At the DFT-r2SCAN level, a Si dangling bond with three Si back-bonds in the near-interface region of Si(001) covered by Al2O3 (0.9 Å into the Si from interface 1, the upper (001) face of Si against Al2O3, total charge 0, reaction: Si-H → bare Si + H on a nearby anion) (remark: one path at one site in one model; the same calculation in HSE06 missed its lab check) shows a forward activation energy of 0.68 eV, an activation energy of the reverse reaction of 0.57 eV and an energy difference between final and initial states, E_f − Ei of 0.11 eV.
At the r²SCAN+rVV10 level, a near-interface O dangling bond bonded to three Hf for a-HfO2 on 1L-MoS2 (1.8 Å into the amorphous HfO2 from interface 1, total charge 0, reaction: O-H → bare O + H on a nearby anion) (remark: one path at one site in one model; not checked against measurements) shows a forward activation energy of 0.69 eV, an activation energy of the reverse reaction of 1.12 eV and an energy difference between final and initial states, E_f − Ei of -0.43 eV.
According to r²SCAN+rVV10, a threefold-coordinated Si atom with one dangling bond and three O neighbours, near the interface between SiO2 and Si0.75Ge0.25(110) strained to the Si lattice (4.3 Å into the amorphous SiO2 from interface 2, total charge 0, reaction: Si-H + HF → Si-F + H2) (remark: one path at one site in one model; not checked against measurements) has a forward activation energy of 1.55 eV.
At the RPBE level, an interfacial Si dangling bond (C₃ back-bonds) at nitrided SiO2 on polar 4H-SiC (0.7 Å into the 4H-SiC from interface 1, the Si face, (0001), of 4H-SiC against nitrided SiO2, total charge 0, reaction: Si• + H2S → Si-SH + H) (remark: one path at one site in one model; the bonds that change differ from those named; a doubtful saddle; no saddle lies above both ends; not checked against measurements) shows a forward activation energy of 0.38 eV.
According to HISS, a dangling bond on an N atom bonded to three Ga, near Si3N4/polar-Al0.25Ga0.75N interfaces (0.9 Å into the Al0.25Ga0.75N from interface 2, the N face, (000-1), of Al0.25Ga0.75N against Si3N4, total charge 0, reaction: N-H → bare N + H on a nearby anion) (remark: one path at one site in one model; not checked against measurements) has a forward activation energy of 0.58 eV, an activation energy of the reverse reaction of 0.46 eV and an energy difference between final and initial states, E_f − Ei of 0.13 eV.
At the HSE06+D3(BJ) level, a defect-free O site near the interface of a-Al2O3 on the SnO(001) surface (2.7 Å into the amorphous Al2O3 from interface 1, total charge +1, reaction: O-H → H on another O, sought towards the channel's middle) (remark: one path at one site in one model; not checked against measurements) shows a forward activation energy of 0.79 eV, an activation energy of the reverse reaction of 2.19 eV and an energy difference between final and initial states, E_f − Ei of -1.40 eV.
According to r²SCAN+rVV10, a non-defective Al-O bond near the Al2O3-on-InAs(001) interface (In-terminated) (2.4 Å into the amorphous Al2O3 from interface 1, the upper cation-terminated (001) face of InAs against Al2O3, total charge 0, reaction: among the atoms of Al-O + H2, a step that breaks O-Al, O-Al, Al-O, Al-O, Al-O, Al-O and H-H and forms In-H, Al-O, Al-O, O-Al and O-H) (remark: one path at one site in one model; a more direct path may be much lower; HSE06 and r2SCAN have different tops; not checked against measurements) has a forward activation energy of 1.04 eV and an activation energy of the reverse reaction of 0.89 eV.
At the r²SCAN+rVV10 level, an In dangling bond (backed by two As and one O) near the interface of HfO2 on In-terminated InAs(001) (0.3 Å into the InAs from interface 1, the upper cation-terminated (001) face of InAs against HfO2, total charge 0, reaction: among the atoms of In• + HF, a step that breaks As-In and F-H and forms As-H) (remark: one path at one site in one model; a more direct path may be much lower; not checked against measurements) shows a forward activation energy of 0.41 eV and an activation energy of the reverse reaction of 0.79 eV.
At the RPBE level, Si_2O≡Si dangling bond near the Si(001)/HfSiO4 interface (0.6 Å into the Si from interface 2, the lower (001) face of Si against HfSiO4, total charge 0, reaction: Si-Cl + H2O → Si-OH + HCl) (remark: one path at one site in one model; more than one step, with one saddle converged; not checked against measurements) shows a forward activation energy of 1.59 eV and an activation energy of the reverse reaction of 0.16 eV.
At the r²SCAN+rVV10 level, an O vacancy near the interface of SiO2 on Si(001) (model 3) (0.9 Å into the Si from interface 1, total charge 0, reaction: among the atoms of Si-Si + NH3, a step that breaks N-H and forms Si-H) (remark: one path at one site in one model; a more direct path may be much lower; not checked against measurements) shows a forward activation energy of 0.46 eV and an activation energy of the reverse reaction of 0.82 eV.
According to DFT-r2SCAN, a Si dangling bond with three Si back-bonds in the near-interface region of Si(001) covered by HfO2 (0.6 Å into the Si from interface 1, the upper (001) face of Si against HfO2, total charge 0, reaction: Si-F + H2O → Si-OH + HF) (remark: one path at one site in one model; the bonds that change differ from those named; an end point may not be fully relaxed; not checked against measurements) has a forward activation energy of 0.92 eV.
At the r²SCAN+rVV10 level, a Si dangling bond (Si₂Ge back-bonds) near the interface of HfO2/SiO2 with Si0.75Ge0.25(001) strained to the Si lattice (0.4 Å into the Si0.75Ge0.25 from interface 1, the upper (001) face of Si0.75Ge0.25 against SiO2, total charge 0, reaction: Si• + NH3 → Si-NH2 + H) (remark: one path at one site in one model; the bonds that change differ from those named; the released atom ends up bonded, not free; not checked against measurements) shows a forward activation energy of 1.41 eV.
At the LC-ωPBE level, a Ga dangling bond (backed by three N) near the interface of HfO2 on GaN(0001) (0.7 Å into the GaN from interface 1, the Ga face, (0001), of GaN against HfO2, total charge 0, reaction: Ga• + HF → Ga-F + H) (remark: one path at one site in one model; the released atom ends up bonded, not free; not checked against measurements) shows a forward activation energy of 0.69 eV.
According to HISS, a regular Al-O bond near the interface of Al2O3 on 4H-SiC(0001) (1.3 Å into the amorphous Al2O3 from interface 1, the Si face, (0001), of 4H-SiC against Al2O3, total charge 0, reaction: Al-O + H2O → Al-OH + H-O) (remark: one path at one site in one model; an end point may not be fully relaxed; not checked against measurements) has a forward activation energy of 1.32 eV, an activation energy of the reverse reaction of 0.19 eV and an energy difference between final and initial states, E_f − Ei of 1.12 eV.
According to RPBE, a Ga dangling bond with two As and one O back-bond near the Al2O3/cation-terminated In0.5Ga0.5As(001) interface (0.5 Å into the In0.5Ga0.5As from interface 2, the lower cation-terminated (001) face of In0.5Ga0.5As against Al2O3, total charge 0, reaction: Ga-H + NH3 → Ga-NH2 + H2) (remark: one path at one site in one model; not checked against measurements) has a forward activation energy of 1.29 eV, an activation energy of the reverse reaction of 1.20 eV and an energy difference between final and initial states, E_f − Ei of 0.09 eV.
At the DFT-r2SCAN level, a Si dangling bond (backed by three O) near the interface of SiO2 on Si0.5Ge0.5(001) strained to Si (3.6 Å into the amorphous SiO2 from interface 2, total charge 0, reaction: Si-H + HCl → Si-Cl + H2) (remark: one path at one site in one model; not checked against measurements) shows a forward activation energy of 1.57 eV.
According to DFT-HSE06, a Ge dangling bond with three Ge back-bonds in the near-interface region of Ge(001) covered by GeO2 (0.9 Å into the Ge from interface 1, total charge 0, reaction: Ge-H + NH3 → Ge-NH2 + H2) (remark: one path at one site in one model; a route with other bond changes is lower; an end point may not be fully relaxed; not checked against measurements) has a forward activation energy of 1.88 eV and an activation energy of the reverse reaction of 1.66 eV.
According to RPBE, V_O near the a-La2O3/a-SiO2 interface (1.2 Å into the amorphous SiO2 from interface 1, total charge 0, reaction: Si-Si + HF → Si-F + H-Si) (remark: one path at one site in one model; may include a change elsewhere in the stack; not checked against measurements) has a forward activation energy of 1.43 eV.
At the DFT-HSE06 level, nitrogen vacancy (V_N) in the vicinity of the Al2O3/Al0.25Ga0.75N(0001) interface (6.1 Å into the Al0.25Ga0.75N from interface 2, the N face, (000-1), of Al0.25Ga0.75N against Al2O3, total charge +1, reaction: the N vacancy + H2 → 2 H on its cations) (remark: one path at one site in one model; the H2 is bound to the site; the start is hardly a minimum; more than one step, with one saddle converged; not checked against measurements) shows a forward activation energy of 0.02 eV.
According to r²SCAN+rVV10, an intact Al–O bond close to the Al2O3/Ge(001) interface (0.9 Å into the amorphous Al2O3 from interface 1, the upper (001) face of Ge against Al2O3, total charge 0, reaction: Al-O + H2O → Al-OH + H-O) (remark: one path at one site in one model; an end point may not be fully relaxed; more than one step, with one saddle converged; the path dips below its start; not checked against measurements) has a forward activation energy of 0.56 eV.
According to HISS, a regular Ge-O bond near the HfO2/Ge(001) interface (0.0 Å into the Ge from interface 1, the upper (001) face of Ge against HfO2, total charge 0, reaction: Ge-O + H2 → Ge-H + H-O) (remark: one path at one site in one model; the bonds that change differ from those named; an end point may not be fully relaxed; the path dips below its start; not checked against measurements) has a forward activation energy of 1.88 eV.
According to DFT-HSE06, a Ge dangling bond backed by two Si and one Ge near the interface of SiO2 on relaxed Si0.25Ge0.75(001) (0.9 Å into the Si0.25Ge0.75 from interface 1, total charge 0, reaction: Ge-H + HF → Ge-F + H2) (remark: one path at one site in one model; an end point may not be fully relaxed; not checked against measurements) has a forward activation energy of 1.86 eV, an activation energy of the reverse reaction of 0.97 eV and an energy difference between final and initial states, E_f − Ei of 0.89 eV.
According to HISS, Si dangling bond back-bonded to two Si and one O near the interface of the Al2O3/SiO2/Si(001) stack (0.5 Å into the Si from interface 1, the upper (001) face of Si against SiO2, total charge 0, reaction: Si• + H2 → Si-H + H) (remark: one path at one site in one model; the released atom ends up bonded, not free; the same calculation in HSE06 missed its lab check) has a forward activation energy of 0.87 eV, an activation energy of the reverse reaction of 0.74 eV and an energy difference between final and initial states, E_f − Ei of 0.13 eV.
At the r²SCAN+rVV10 level, V_O near the orthorhombic HfO2(100)/amorphous SiO2 interface (1.8 Å into the orthorhombic HfO2 from interface 1, total charge 0, reaction: the O vacancy + H2 → 2 H on its cations) (remark: one path at one site in one model; an end point may not be fully relaxed; more than one step, with one saddle converged; not checked against measurements) shows a forward activation energy of 0.35 eV.
At the DFT-HSE06 level, •Si≡(Ge,O,Si) dangling bond near the interface of the HfO2/SiO2/Si0.5Ge0.5(001) stack with the Si0.5Ge0.5 strained to Si (0.7 Å into the Si0.5Ge0.5 from interface 1, the upper (001) face of Si0.5Ge0.5 against SiO2, total charge 0, reaction: Si-H → H in one of that atom's back bonds) (remark: one path at one site in one model; this method missed its lab check) shows a forward activation energy of 2.19 eV.
According to r²SCAN+rVV10, missing O atom near the interface of a Si4O5N2 film on Si(001) (1.9 Å into the amorphous Si4O5N2 from interface 1, total charge 0, reaction: Si-Si + HF → Si-F + H-Si) (remark: one path at one site in one model; not checked against measurements) has a forward activation energy of 0.61 eV, an activation energy of the reverse reaction of 2.20 eV and an energy difference between final and initial states, E_f − Ei of -1.58 eV.
At the HISS level, an N(Al)2(Ga) dangling-bond defect near the interfaces of SiO2 with the polar faces of Al0.25Ga0.75N (0.8 Å into the Al0.25Ga0.75N from interface 2, the N face, (000-1), of Al0.25Ga0.75N against SiO2, total charge 0, reaction: N-H → bare N + H on a nearby anion) (remark: one path at one site in one model; not checked against measurements) shows a forward activation energy of 1.26 eV.
At the r²SCAN+rVV10 level, an O vacancy near the interface of amorphous SiO2 on monolayer MoS2 (2.5 Å into the amorphous SiO2 from interface 1, total charge 0, reaction: Si-Si + HCl → Si-Cl + H-Si) (remark: one path at one site in one model; not checked against measurements) shows a forward activation energy of 0.83 eV, an activation energy of the reverse reaction of 2.91 eV and an energy difference between final and initial states, E_f − Ei of -2.08 eV.
At the HSE06+D3(BJ) level, an O DB with two Hf back bonds near the amorphous HfO2/monolayer WSe2 interface (1.2 Å into the amorphous HfO2 from interface 2, total charge 0, reaction: O-H + H′2 → O-H′ + HH′) (remark: one path at one site in one model; an end point may not be fully relaxed; more than one step, with one saddle converged; the path dips below its start; not checked against measurements) shows a forward activation energy of 1.02 eV.
According to HISS, a V_O defect in the vicinity of the interface between a-Al2O3 and the (11-20) surface of ZnO (5.3 Å into the amorphous Al2O3 from interface 1, total charge +2, reaction: H in the O vacancy + H on a nearby anion → the vacancy + H2) (remark: one path at one site in one model; the reactants have a lower arrangement; not checked against measurements) has a forward activation energy of 0.30 eV and an energy difference between final and initial states, E_f − Ei of -0.68 eV.